hexagonal MoP (molybdenum monophosphide) [P-6m2], substitutional indium on the molybdenum site (In_Mo), chemical potentials bounded by the elemental phases or spontaneous vacancy formation, competing compounds not considered
functional: optB86b-vdW on r2SCAN geometries
remark: not checked against measurements
In impurity formation energy in the Mo-rich limit, referenced to bulk In: 4.17 eV
In impurity formation energy in the P-rich limit, referenced to bulk In: 2.80 eV

hexagonal NbN (niobium(III) nitride) [P-6m2], substitutional potassium on the niobium site (K_Nb), chemical potentials bounded by the elemental phases or spontaneous vacancy formation, competing compounds not considered
functional: optB86b-vdW on r2SCAN geometries
remark: not checked against measurements; a structure wasn't relaxed in its final electronic state
K impurity formation energy in the Nb-rich limit, referenced to bulk K: 6.42 eV
K impurity formation energy in the N-rich limit, referenced to bulk K: 3.75 eV